PBEsol on rescaled r2SCAN geometries predicts that Ar trapped at a vacancy of Ni in NiAl in Pm-3m (Ar next to 8 Al and 6 Ni, including the vacancy's formation, Ar taken from Ar gas, removed Ni referred to the pure element) (remark: not checked against measurements) has a solution energy (without zero-point energy) of 7.81 eV and a solution energy (with zero-point energy from r2SCAN) of 7.84 eV.
PBEsol on HSE06 geometries gives the model's 8 Si atoms bonded to three O and one Si in the Si in a stack of SiO$_2$ film on the Si(001) substrate in model 2 (remark: atoms' shifts narrowly missed their lab check; one small model of the interface; the frozen core made Si's shifts 12% too large in test molecules) a mean initial-state Si 2p binding-energy shift (relative to the mean line inside the Si) of 1.20 eV, a lowest initial-state Si 2p binding-energy shift (relative to the mean line inside the Si) of 1.00 eV and a highest initial-state Si 2p binding-energy shift (relative to the mean line inside the Si) of 1.61 eV.
r2SCAN+rVV10//rev-vdW-DF2 predicts that adsorbed CH$_3$NH$_2$ on Al-terminated Al$_3$Ti(110) (remark: the same calculation in rev-vdW-DF2 missed its lab check on binding energies) has a harmonic free energy of adsorption at 10 Pa (200 °C) of 0.10 eV, a harmonic free energy of adsorption at 10 Pa (300 °C) of 0.34 eV and a harmonic free energy of adsorption at 10 Pa (400 °C) of 0.58 eV.
scalar-relativistic Hartree-Fock gives the Be–I pair (neutral atoms, isolated) (lowest electronic state found, head-on collision, by centre-of-mass energy) (remark: not checked against measurements) a distance of closest approach (at 1000 eV) of 0.3789 Å and a distance of closest approach (at 3000 eV) of 0.2354 Å.